First-principles data

Zn2SnO4 (P4122) with a 3.12% Hf fraction on the Zn sublattice (7.7×10²⁰ cm⁻³) (uncharged dopants in a regular array, each next to 6 oxygen atoms, r2SCAN lattice as before doping, SOC ignored) was studied in TASK on r2SCAN geometries (remark: the same calculation in HSE06 missed its lab check), where its shift of the absorption onset to higher energy on filling the rigid bands of the undoped host with as many electrons equals 1.284 eV, its m*_e,opt of the undoped host in the RBA at matched carrier density equals 0.487 m0 and its unscreened plasmon energy of the undoped host at matched electron density in the rigid-band approximation (RBA) equals 2.09 eV. Within HSE06, a near-interface V_O at Ge(001)/GeO2, interface model 2 (1.5 Å into the Ge from interface 1, total charge 0, reaction: Ge-Ge + H2O → Ge-OH + H-Ge) (remark: one path at one site in one model; the products have a lower arrangement; not checked against measurements) is found to have a FS energy referenced to the separated reactants, neutral site and gas-phase H2O of 1.28 eV.